1. TaHf3C4 (Pmmm): DFT-PBEsol calculated band gap 0.00 eV
2. GaAg3 (Pm-3m): DFT-HSE06 energy of formation -0.02 eV/atom
3. ZrHfPbBaO6 (Cm): MS-B86bl energy of formation -2.83 eV/atom
4. BiHgNaF6 (P3): DFT-PBEsol hole mass (harmonic mean over directions) 2.056 m_e, shear modulus (Hill average) 28.20 GPa, Young's modulus (Hill average) 75.94 GPa, elastic constant C11 118.9 GPa, elastic constant C12 59.70 GPa
5. AuSn2In (I4/mmm), on the lattice of AuAg2In: r²SCAN+D3(BJ)-ATM (remark: doubtful) mean Fermi velocity 14.89 10⁵ m/s
6. AgLi2NaI4 (I-42m): DFT-PBEsol calculated band gap 3.07 eV
7. HgZn4SeTe4 (Cm): vdW-DF3-opt2 (remark: doubtful: the gap is so narrow that the bands may be inverted) hole mass (harmonic mean over directions) 0.387 m_e
8. AgNa2Cl3 (I4/mmm): DFT-PBEsol static permittivity 8.5
9. Fe3CrZr2 (R-3m): DFT-PBEsol (remark: not the ground state) volume 13.7 Å³/atom
10. CoTi3Zr3Se2 (P-62m): vdW-DF2 density of states within about 0.2 eV of the Fermi level 0.842 states/eV per atom
11. BiSbO3 (Pna21), +3% uniaxial strain along [100]: DFT-r2SCAN (remark: without LO-TO splitting) top optical phonon 669 cm-1
12. ReSnS2Se2 (P-6m2): DFT (LDA) (remark: without LO-TO splitting) top optical phonon 342 cm-1
13. WV4Zr (F-43m): DFT-HSE06 energy of formation 0.00 eV/atom
14. AuAsTe4 (C2/m), at 3 GPa: DFT-HSE06 calculated band gap 0.00 eV
15. Al3Ga5TeSe7 (P3m1): DFT (LDA) calculated band gap 0.42 eV
16. Zn3Co6Mo2Cr (Cmmm): DFT-r2SCAN calculated band gap 0.00 eV
17. Y4NS3 (Cmmm): HISS calculated band gap 0.00 eV
18. BaSr5SSe3Te2 (Cm), -2.4% uniaxial strain along [100]: DFT-PBEsol calculated smallest direct gap 1.765 eV
19. AlVGe (P4/nmm): DFT-HSE06 density of states within about 0.2 eV of the Fermi level 0.202 states/eV per atom
20. TaIrZn (Imm2): DFT-HSE06 density of states within about 0.2 eV of the Fermi level 0.400 states/eV per atom, mean Fermi velocity 6.277 10⁵ m/s
21. CaKI2Br (P1), +2% biaxial strain in the (001) plane: GW (G0W0@r²SCAN) calculated smallest direct gap 6.350 eV
22. Ba2CN2Cl2 (C2/m): SevenNet-0+D3(BJ) (machine-learned potential) bulk modulus 38 GPa
23. Ba2SeTe (P4/mmm): DFT-r2SCAN lowest optical phonon at the zone centre (negative if imaginary) 46.46 cm⁻¹, mean lattice thermal conductivity at 300 K 3.342 W/(m K), lattice thermal conductivity across the c axis at 300 K 3.426 W/(m K), lattice thermal conductivity along the c axis at 300 K 3.175 W/(m K), mean lattice thermal conductivity at 300 K with a single isotope of each element 3.386 W/(m K)
24. Ga2GeSe (I-42d), at 6 GPa: DFT-HSE06 volume 22.1 Å³/atom
25. Pb5Se3Te2 (Immm): MACE-MPA-0 (machine-learned potential) lowest optical phonon at the zone centre (negative if imaginary) -31.22 cm⁻¹
26. CoPt2NiSi2 (R3m), +1.5% biaxial strain in the (0001) plane: SevenNet-0 (machine-learned potential) (remark: doubtful: it relaxed to a cell whose proportions differ from the given one's by over 8%) volume 14.0 Å³/atom
27. CsRbNa2S2 (P4mm): DFT (LDA) energy of formation -1.20 eV/atom
28. InLa3S6 (R3): r²SCAN+D3(BJ) mean electronic relative permittivity 6.029, long-wavelength refractive index (mean over directions) 2.455, birefringence (extraordinary less ordinary index) -0.055
29. V2TaC (P6_3/mmc): optB88-vdW density of states within about 0.2 eV of the Fermi level 1.045 states/eV per atom
30. PbCO2Cl (C2/m), +2% biaxial strain in the (010) plane, other dimensions held: MN15 calculated band gap 6.23 eV
31. NiFe2Mn (I4/mmm), +1% biaxial strain in the (001) plane: HSE12s net moment 2.88 μB/atom
32. H2InI5 (P1): HSE06+D3(BJ) volume 33.9 Å³/atom